Computed values

According to r²SCAN+rVV10, the reaction Al-N-H* + Si2Cl6 → Al-N-Si(SiCl3)Cl2* + HCl (next cycle's ligand exchange; following N-H* + AlMe3 → N-AlMe2* + CH4 and then N-AlMe2* + NH3 → N-AlMe(NH2)* + CH4 and then N-AlMe(NH2)* + NH3 → N-Al(NH2)2* + CH4; the grafted Al is bonded to one N and two NH2 of the surface; SiCl3 = trichlorosilyl) on β-Si$_3$N$_4$(0001) (NH$_2$: 6.0/nm², NH: 6.0/nm²) (slab area 1.50 nm² per cell) has a slab HOMO energy vs. vacuum before reaction of -4.44 eV, an E$_{LUMO}$ − E$_{vac}$ of the slab before reaction of -0.80 eV, an E$_{HOMO}$ − E$_{vac}$ of the slab after the reaction step with any gaseous product removed of -5.26 eV and a slab LUMO energy relative to vacuum after the reaction step (any gaseous product removed) of -1.51 eV.
At the r²SCAN+rVV10 level, the etch step (*Ge)SiH2F → *GeH + SiHF(g) (SiHF leaving) on H/Ge(111) at a coverage of one H on every top-layer Ge atom (supercell cross-section 1.25 nm²) (remark: its k-points omit Γ, so the gap may be too wide) shows a slab HOMO energy vs. vacuum before the reaction step of -4.79 eV, a vacuum-aligned LUMO level of the starting slab of -3.30 eV, a vacuum-referenced energy of the slab's highest occupied state after reaction and desorption of any volatile product of -4.69 eV and a lowest unoccupied energy level of the slab relative to vacuum after the reaction step and removal of any gaseous product of -3.20 eV.
At the r²SCAN+rVV10 level, the reaction O-As(NMe2)2* + H2O → O-As(NMe2)(OH)* + HNMe2 (co-reactant's ligand exchange; following O-H* + As(NMe2)3 → O-As(NMe2)2* + HNMe2; the grafted As is bonded to one O of the surface) on α-cristobalite SiO2(101) with 4.9 single silanols per nm² (1.63 nm² cell) shows a slab HOMO energy vs. vacuum before reaction of -5.48 eV, an E$_{LUMO}$ − E$_{vac}$ of the slab before reaction of -1.14 eV and an outward dipole moment of the cell at the transition state relative to the unreacted surface of 0.07 e Å.
At the r²SCAN+rVV10 level, the reaction O-Al(iBu)2* + H2O → O-Al(iBu)(OH)* + isobutane (co-reactant's ligand exchange; following O-H* + Al(iBu)3 → O-Al(iBu)2* + isobutane; the grafted Al is bonded to one O and one OH of the surface) on hydroxylated α-Al$_2$O$_3$(0001) (15.3 bridging OH nm⁻²) (slab area 1.37 nm² per cell) shows a slab HOMO energy vs. vacuum before reaction of -5.14 eV, an E$_{LUMO}$ − E$_{vac}$ of the slab before reaction of -1.17 eV and an outward dipole moment of the cell at the transition state relative to the unreacted surface of 0.11 e Å.
At the r²SCAN+rVV10 level, the etch step (*GeH)(*Si)2Si(OH) + HF(g) + H2O(g) → (*Si)2SiF(OH) + *GeH2 + H2O(g) (HF breaking the Si-Ge dimer bond, with H2O as the proton's relay) on dimer-reconstructed (100) face of Si$_{0.5}$Ge$_{0.5}$ with OH bound to each dimer's silicon atom and H to its germanium partner, alternating sides along the row (reactant geometry at Si: r(Si–O) = 1.66, r(Si–Si) = 2.35 and 2.36, r(Si–Ge) = 2.47 Å, scissile bond 2.47 Å, A$_{cell}$ = 1.22 nm²) (remark: its k-points omit Γ, so the gap may be too wide; one random arrangement of the alloy) shows a slab HOMO energy vs. vacuum before the reaction step of -4.72 eV, a vacuum-aligned LUMO level of the starting slab of -3.23 eV, a vacuum-referenced energy of the slab's highest occupied state after reaction and desorption of any volatile product of -4.84 eV and a lowest unoccupied energy level of the slab relative to vacuum after the reaction step and removal of any gaseous product of -3.27 eV.
According to r²SCAN+rVV10, the reaction O-H* + O-ZnCl* → (O)2Zn* + HCl (later ligand exchange; following O-H* + ZnCl2 → O-ZnCl* + HCl; the grafted Zn is bonded to one O and one OH of the surface) on hydroxylated wurtzite ZnO(0001), with 5.6 bridging OH per nm² (1.08 nm² cell) (remark: the polar slab has an unscreened field) has a slab HOMO energy vs. vacuum before reaction of -5.14 eV, an E$_{LUMO}$ − E$_{vac}$ of the slab before reaction of -3.56 eV, an E$_{HOMO}$ − E$_{vac}$ of the slab after the reaction step with any gaseous product removed of -5.18 eV and a slab LUMO energy relative to vacuum after the reaction step (any gaseous product removed) of -3.76 eV.
According to r²SCAN+rVV10, the reaction O-H* + BBr3 → O-BBr2* + HBr (first ligand exchange) on hydroxylated monoclinic HfO2(-111), with 2.3 terminal OH and 2.3 bridging OH per nm² (1.31 nm² cell) has a slab HOMO energy vs. vacuum before reaction of -7.02 eV, an E$_{LUMO}$ − E$_{vac}$ of the slab before reaction of -2.18 eV, an E$_{HOMO}$ − E$_{vac}$ of the slab after the reaction step with any gaseous product removed of -7.02 eV and a slab LUMO energy relative to vacuum after the reaction step (any gaseous product removed) of -2.22 eV.
At the r²SCAN+rVV10 level, the etch step SF4(g) → F (on 1 Cu) + SF3 (on 1 O), with the surface's Cu-Cu, Cu-Cu, Cu-Cu, Cu-Cu and Cu-Cu formed, and Cu-Cu, Cu-Cu, Cu-Cu, Cu-Cu and Cu-Cu parted (SF4 breaking its S-F bond) on uncovered Cu$_2$O (111) crystal face (supercell cross-section 1.24 nm²) (remark: the reference surface relaxed to a lower form; the surface is metastable, as it has a lower form) shows a slab HOMO energy vs. vacuum before the reaction step of -5.04 eV, a vacuum-aligned LUMO level of the starting slab of -4.19 eV and a μ$_⊥$(products adsorbed) − μ$_⊥$(initial surface) per cell, positive toward the vacuum of -0.14 e Å.
At the r²SCAN+rVV10 level, the etch step (*NH)(*O)SiF2 + HF(g) + NH3(g) → (*NH)SiF3 + *OH + NH3(g) (HF breaking the Si-O back bond, with NH3 as the proton's relay; once the site has reacted with 1 HF) on amorphous Si$_2$N$_2$O surface with 1.7 NH$_2$/nm², 3.4 OH/nm² and 3.4 NH/nm² (at the Si initially bonded to F at 1.58 and 1.60 Å, O at 1.62 Å and N at 1.68 Å, breaking its 1.62 Å bond, 1.18 nm² cell) (remark: one patch of a glass that a learned potential made; one site of one small amorphous model; the surface is metastable, as it has a lower form) shows a slab HOMO energy vs. vacuum before the reaction step of -5.51 eV and a vacuum-aligned LUMO level of the starting slab of -1.11 eV.